crystal & symmetry & system & method & result \\
\hline
padmaite (PdBiSe) & - & Pt incorporated on the Pd sublattice, site fraction 1/8 & DFT (r2SCAN) & a-axis length 6.498 Å; mean dopant-site bond length (CN = 6) 2.691 Å; volumetric strain based on volume per atom 0.042 % \\
tetragonal intermetallic LaPdIn4Ga2 & P4/mmm, No. 123 & neutral interstitial C, 32-atom supercell, referenced to the pure elements & DFT (PBEsol) & defect formation energy 2.9 eV \\
tetragonal CeScSi (cerium scandium silicide) & I4/mmm, No. 139 & (001) slab, t_film = 7.8 Å & PBEsol+SOC & net magnetization 0.5 Bohr magnetons per atom \\
KAsSe2 & Cc & I substituting for Se (site 2 of 4), 1 in 16 & DFT (PBEsol) & energy of substitution 0.3 eV \\
L12-ordered CoPt3 & - & Ga incorporated on the Pt sublattice, dopant: Ga, 16.7% & HISS & average DOS within approximately ±0.4 eV of the Fermi level 0.274 states/eV per atom; degree of spin polarisation around E_F -2.54 %; total spin magnetic moment of the cell 6.257 μ_B; max. atomic spin moment m_s 2.605 μ_B \\
orthorhombic TaCuGe (tantalum copper germanide) & Pnma, No. 62 & (001) slab, t_film = 7.4 Å & PET-OMAD-S (machine-learned potential) & γ_surf 2.0 J/m² \\
orthorhombic intermetallic ZrAuInSn & Pmmm, No. 47 & neutral In-site vacancy, 32 atoms/cell & DFT (r2SCAN) & mean radial displacement of the defect's first coordination shell (positive outward) -0.080 Å; maximum atomic displacement in the host lattice 0.317 Å \\
rhombohedral Ag3CuF8 (silver copper fluoride) & R-3m, No. 166 & Cd incorporated on the Cu sublattice, site fraction 1/4 & DFT (r2SCAN) & total spin magnetic moment of the cell 3 μ_B; max. atomic spin moment m_s 1.077 μ_B \\
TaVPd2 & P4mm & - & DFT (r2SCAN) & net magnetization 0.2 Bohr magnetons per atom \\
orthorhombic intermetallic Fe2Ni (001) & Cmcm, No. 63 & t_film = 6.8 Å & DFT (PBEsol) & net magnetization 2.0 Bohr magnetons per atom \\
trigonal intermetallic YScPd & P31m, No. 157 & Zn incorporated on the Sc sublattice, site fraction 1/9 & DFT (PBEsol) & energy of substitution -0.3 eV \\
trigonal Ru2Ni5Ge2Si2 & P3m1, No. 156 & neutral Ni-site vacancy (next to 3 Ge, 5 Ni, 3 Ru and 3 Si), 33 atoms/cell & DFT (r2SCAN) & average DOS within approximately ±0.4 eV of the Fermi level 0.581 states/eV per atom \\
Pb2Sn2SSe3 & P4mm & - & LC-ωPBE & calculated largest spacing between adjacent energy levels near the Fermi level 3.855 eV; calculated E_LUMO − E_HOMO 3.855 eV \\
tetragonal intermetallic TiVSn (001) & I4/mmm, No. 139 & t_film = 7.1 Å & DFT (r2SCAN) & nearest-neighbor distance averaged over all atoms 2.724 Å; slab thickness between the outermost nuclei 4.312 Å; minimum atomic pair distance r_min 2.720 Å \\
monoclinic Nb2IrSi2 (niobium iridium silicide) & C2/m, No. 12 & Al incorporated on the Si sublattice (next to 1 Ir, 7 Nb and 1 Si), site fraction 1/12 & SCAN+rVV10 & average DOS within approximately ±0.4 eV of the Fermi level 0.449 states/eV per atom \\
monoclinic MoReS2Se2 & Pm, No. 6 & - & TASK & calculated E_gap 0.0 eV \\